Calculated properties

Compound, Symmetry, Theory, Remark, CsTlHgS2–RbTlHgS2 mixing energy (P2/c endmembers as reference) [meV per atom]
monoclinic Hg2Tl2RbCsS4, P2, DFT (r2SCAN), doubtful: the cell and its end members may not have kept one structure, 1.504